NaGaTe2 (sodium gallium telluride) [I-42d] by SOGGA (remark: doubtful: it relaxed to a cell whose proportions differ from the given one's by over 8%) -> highest zone-center phonon frequency of the computed cell 218.8 1/cm
YMnRuSi<sub>2</sub> [I-4m2] by MACE-MPA-0 (machine-learned potential) -> highest zone-center phonon frequency of the computed cell 374.3 1/cm, formation energy referenced to the I4/mmm phases of YMn<sub>2</sub>Si<sub>2</sub> and YRu<sub>2</sub>Si<sub>2</sub> -1.655 meV atom⁻¹
ordered K<sub>0.25</sub>Rb<sub>0.75</sub>ClF [Amm2] by DFT-HSE06 -> highest zone-center phonon frequency of the computed cell 484.4 1/cm, formation energy referenced to the I4/mmm phases of RbClF and KClF 3.476 meV atom⁻¹
CsTaF<sub>3</sub> [Pm-3m] by DFT-HSE06 (remark: doubtful: the cells may be in different spin or electronic states, so their differences needn't come from the stated change) -> highest zone-center phonon frequency of the computed cell 404.2 1/cm
InGaAlSbP4 [Pm] by GFN1-xTB (tight binding) -> highest zone-center phonon frequency of the computed cell 424.1 1/cm
Sr4SiGeO8 [F222] by r²SCAN+D3(BJ)-ATM -> highest zone-center phonon frequency of the computed cell 888.4 1/cm, formation energy referenced to the Fddd phases of Sr<sub>2</sub>GeO<sub>4</sub> and Sr<sub>2</sub>SiO<sub>4</sub> 3.532 meV atom⁻¹
Ba<sub>2</sub>ZrPbO<sub>6</sub> [Fm-3m] by DFT-r2SCAN -> highest zone-center phonon frequency of the computed cell 750.0 1/cm
CdCN<sub>2</sub> (cadmium cyanamide) [R-3m] by DFT-r2SCAN -> highest zone-center phonon frequency of the computed cell 2076 1/cm
HfMo<sub>3</sub>Zr<sub>2</sub>C<sub>2</sub>N<sub>4</sub> [Amm2] by PET-OMat-S (machine-learned potential) -> highest zone-center phonon frequency of the computed cell 699.8 1/cm
Sc<sub>2</sub>AsPO<sub>6</sub> [R3m] by DFT (LDA) -> highest zone-center phonon frequency of the computed cell 847.8 1/cm, hole effective mass m<sub>h</sub>* harmonically averaged over directions 3.943 m0, Voigt–Reuss–Hill shear modulus 30.00 GPa, modulus of elasticity (Hill average) 81.83 GPa, elastic constant C<sub>11</sub> 197.9 GPa, elastic constant C<sub>12</sub> 127.3 GPa
HgIn<sub>2</sub>TeSe<sub>3</sub> [Cm] by DFT-HSE06 -> highest zone-center phonon frequency of the computed cell 204.6 1/cm, formation energy referenced to the P-42m phases of HgIn<sub>2</sub>Se<sub>4</sub> and HgIn<sub>2</sub>Te<sub>4</sub> 4.603 meV atom⁻¹
HfZr2Pt3Ni3Zn3 [Imm2] by PET-OMat-S (machine-learned potential) -> highest zone-center phonon frequency of the computed cell 201.0 1/cm
Al<sub>2</sub>Ga<sub>2</sub>N<sub>2</sub>PAs [Fmm2] by SevenNet-l3i5 (machine-learned potential) -> highest zone-center phonon frequency of the computed cell 543.0 1/cm, formation energy referenced to the I-42m phases of Ga<sub>4</sub>N<sub>2</sub>PAs and Al<sub>4</sub>N<sub>2</sub>PAs -10.35 meV atom⁻¹
Al2SbBi [P-4m2] by DFT-PBEsol -> highest zone-center phonon frequency of the computed cell 323.2 1/cm
Na3LiZr2Se6 [C2/m] by DFT-PBEsol -> highest zone-center phonon frequency of the computed cell 299.9 1/cm, formation energy referenced to the C2/m phases of Na<sub>2</sub>ZrSe<sub>3</sub> and Li<sub>2</sub>ZrSe<sub>3</sub> 9.697 meV atom⁻¹, hole effective mass m<sub>h</sub>* harmonically averaged over directions 0.452 m0
AgTaO3 [R-3c] by DFT-PBEsol -> highest zone-center phonon frequency of the computed cell 901.0 1/cm
VCu<sub>3</sub> [I4/mmm] by MACE-MPA-0 (machine-learned potential) -> highest zone-center phonon frequency of the computed cell 235.1 1/cm
YAt3 [Cmcm] by r²SCAN+D3(BJ) -> highest zone-center phonon frequency of the computed cell 167.9 1/cm
CsZnAs [Cmcm] by MACE-MPA-0 (machine-learned potential) -> highest zone-center phonon frequency of the computed cell 194.6 1/cm
Ti<sub>2</sub>AlC [R3m] by MACE-MPA-0 (machine-learned potential) -> highest zone-center phonon frequency of the computed cell 637.0 1/cm
ScTiIn [Cmcm] by PET-OMat-S (machine-learned potential) -> highest zone-center phonon frequency of the computed cell 234.1 1/cm
MnTe (manganese(II) telluride) [Cmc2<sub>1</sub>], under biaxial strain of -2.4% in the (100) plane by DFT-PBEsol -> highest zone-center phonon frequency of the computed cell 206.8 1/cm, max. atomic spin moment m<sub>s</sub> 4.091 Bohr magnetons, strain energy E<sub>s</sub> 5.146 meV atom⁻¹, direction-averaged in-plane stress σ<sub>ip</sub> (positive for tension) -1.145 GPa; vs experiment: unstrained MnTe (NiAs type, P63/mmc): ordered moment 5 μB (for Mn)
BaCdAu2Zn [F222] by DFT-PBEsol -> highest zone-center phonon frequency of the computed cell 147.4 1/cm
ordered Ga<sub>0.25</sub>Sc<sub>0.25</sub>Al<sub>0.5</sub>N [Cm] by DFT-HSE06 -> highest zone-center phonon frequency of the computed cell 745.2 1/cm, formation energy referenced to the C2/m phases of GaAl<sub>3</sub>N<sub>4</sub> and GaSc<sub>3</sub>N<sub>4</sub> 50.66 meV atom⁻¹